Re diffusion along the Σ3 (112)[1-10] symmetric tilt grain boundary in bcc W was studied in RPBE (remark: the same calculation in r2SCAN missed its lab check), where its migration barrier of the pair of substitutional Re and a vacancy on W sites (along [1-10]) equals 1.66 eV and its migration barrier of the pair of substitutional Re and a vacancy on W sites (along [11-1]) equals 1.51 eV.